When YCuP (I4_1md, No. 109) is calculated with r2SCAN meta-GGA, the lattice parameter a is 3.924 Å, the lattice parameter c is 13.65 Å, the D_calc is 5.795 g/cc, the average nearest-neighbor distance is 2.505 Å and the smallest interatomic separation is 2.260 Å.
We ran r2SCAN meta-GGA on Zr substituting for Ti in TiBi4 (C2/c) (1 in 6) and found that its lattice parameter a is 10.33 Å, its cell length b is 10.31 Å, its lattice parameter c is 5.725 Å, its avg. dopant–NN distance (10 neighbors) is 3.046 Å and its ΔV_atom/V_atom is 0.684 %.
When La on the vanadium site in 1T-vanadium diselenide (on 1 of 9 sublattice sites) is calculated with r2SCAN+D3(BJ), the lattice parameter a is 3.540 Å, the lattice parameter c is 5.934 Å, the avg. dopant–NN distance (6 neighbors) is 2.874 Å and the ΔV_atom/V_atom is 5.804 %.
When Pb on the Ga site in AgCd2GaTe4 (I-42m, No. 121) (on 1 of 4 sublattice sites) is calculated with r2SCAN meta-GGA, the lattice parameter a is 6.496 Å, the lattice parameter c is 12.81 Å, the avg. dopant–NN distance (4 neighbors) is 2.988 Å and the ΔV_atom/V_atom is 2.507 %.
We ran r2SCAN meta-GGA on LaSc2Ga4 (Immm, No. 71) and found that its lattice parameter a is 4.087 Å, its cell length b is 4.227 Å, its lattice parameter c is 17.63 Å, its D_calc is 5.536 g/cc, its average nearest-neighbor distance is 2.692 Å and its smallest interatomic separation is 2.502 Å.
We ran r2SCAN meta-GGA on Pt on the Ni site (site 1 of 2) in Ni3Al2 (Fdd2, No. 43) (on 1 of 18 sublattice sites) and found that its lattice parameter a is 8.445 Å, its cell length b is 11.99 Å, its lattice parameter c is 4.635 Å, its avg. dopant–NN distance (12 neighbors) is 2.620 Å and its ΔV_atom/V_atom is 1.676 %.
When La2NiAg (P2_1/m, No. 11) is calculated with r2SCAN meta-GGA, the lattice parameter a is 5.906 Å, the cell length b is 4.546 Å and the lattice parameter c is 8.106 Å.
When Br on the S site (site 1 of 3) in HfSn3S4Se4 (P1, No. 1) (on 1 of 12 sublattice sites) is calculated with r2SCAN+D3(BJ), the lattice parameter a is 6.532 Å, the cell length b is 7.222 Å, the lattice parameter c is 7.208 Å, the avg. dopant–NN distance (3 neighbors) is 2.895 Å and the ΔV_atom/V_atom is 1.688 %.
We ran r2SCAN meta-GGA on ZnGa2SnO6 (P-3m1) and found that its lattice parameter a is 3.154 Å and its lattice parameter c is 13.74 Å.
When W on the Ga site in zinc blende gallium antimonide (on 1 of 16 sublattice sites) is calculated with r2SCAN meta-GGA, the lattice parameter a is 6.138 Å, the avg. dopant–NN distance (4 neighbors) is 2.634 Å and the ΔV_atom/V_atom is 0.319 %.
When Hf3Cu4Si4 (C2/m, No. 12) is calculated with r2SCAN meta-GGA, the lattice parameter a is 7.432 Å, the cell length b is 12.94 Å and the lattice parameter c is 3.897 Å.
We ran r2SCAN meta-GGA on La2Rh3ZnGe4 (P-4m2) and found that its lattice parameter a is 4.330 Å and its lattice parameter c is 10.09 Å.
We ran r2SCAN meta-GGA on Pt on the Cu site (next to 10 Cu and 2 Ti) in TiCu8 (I4/mmm, No. 139) (on 1 of 24 sublattice sites) and found that its lattice parameter a is 7.755 Å, its lattice parameter c is 3.650 Å, its avg. dopant–NN distance (12 neighbors) is 2.617 Å and its ΔV_atom/V_atom is 1.261 %.
We ran DFT (PBEsol) on BaSc2Ni9 (R-3m, No. 166) and found that its lattice parameter a is 4.900 Å and its lattice parameter c is 23.55 Å.
We ran DFT (PBEsol) on FePtNi2 (I-4m2, No. 119) and found that its lattice parameter a is 3.629 Å and its lattice parameter c is 7.240 Å.
When SrIr2GaSn (Cmme, No. 67) is calculated with r2SCAN meta-GGA, the lattice parameter a is 6.250 Å, the cell length b is 6.252 Å and the lattice parameter c is 10.58 Å.